1. reaction RuO(Cp)* → Ru(Cp)* + O* on Ru(10-15): harmonic transition-state theory on r2SCAN+rVV10//rev-vdW-DF2 (remark: the same calculation in rev-vdW-DF2 missed its lab check on barriers) log10 of the rate constant of the forward reaction in s⁻¹ at 200 °C 11.4, log10 of the rate constant of the forward reaction in s⁻¹ at 300 °C 11.6, log10 of the rate constant of the forward reaction in s⁻¹ at 400 °C 11.8, log10 of the site-normalized backward rate constant in s⁻¹ at unit coverages, 300 °C 4.6
2. electron-attachment-induced fragmentation of vapor-phase YBr3 into YBr2⁻ and neutral Br: PBE0-D3(BJ)//ωB97X-D3(BJ) (remark: not checked against measurements) 0 K thermochemical limit for the reaction 3.15 eV